DFT results

DFT (r2SCAN) run on NpLi2NaCl6 [R3, #146] finished: absolute local spin moment on Np including SOC = 3.56 Bohr magnetons, total spin moment M_spin with spin–orbit coupling (SOC) = 3.88 μB per formula unit
r2SCAN+rVV10 run on AgBa6Se2I3 [C2/m, #12] finished: absolute local spin moment on Ag including SOC = 0.22 Bohr magnetons
DFT (r2SCAN) run on Ir3RhMn [Cm, #8] finished: absolute local spin moment on Mn including SOC = 3.58 Bohr magnetons
r2SCAN+rVV10 run on NpBiCl2F6 [Pmmn, #59] finished: absolute local spin moment on Np including SOC = 1.64 Bohr magnetons